orthorhombic CaCuAg in Imma by r2SCAN meta-GGA => volume 19.6 Å³ per atom
tetragonal RuRh₂Pt in I-4m2 by PET-OMat-S (machine-learned potential) => elastic constant C44 174.8 GPa, Poisson's ratio (Hill average) 0.266, longitudinal speed of sound in a polycrystal 5.545 km/s, transverse speed of sound in a polycrystal 3.129 km/s, elastic Debye temperature 426.8 K
Ba2Zn in Amm2 by PET-OMat-S (machine-learned potential) (remark: doubtful: it relaxed to a cell whose proportions differ from the given one's by over 8%) => bulk modulus 11 GPa
MgRhCuZn in Pmmm by MACE-MPA-0 (machine-learned potential) => formation energy -0.34 eV per atom